First-principles data

| crystal | functional | remark | reaction energy (each species adsorbed separately) [eV] |
|---|---|---|---|
| *Hf(NH₃)I₂ → *Hf(NH₃)I + *I on the Hf/N-terminated HfN(100) facet | rev-vdW-DF2 | this method puts whole depositions too far uphill | 0.50 |
| the reaction CH3C* → CH3* + C* on Al/Cu-terminated θ-CuAl2(101) | RPBE//rev-vdW-DF2 | not checked against measurements; the surface itself rearranges | 0.09 |
| the reaction CH2NH2* → CH2* + NH2* on Co/Si-terminated CoSi2(110) | optB88-vdW//rev-vdW-DF2 | not checked against measurements | -0.85 |
| the reaction C2H5* → C2H4* + H* on Al-terminated NiAl(100) | r²SCAN+rVV10//rev-vdW-DF2 | not checked against measurements | -0.39 |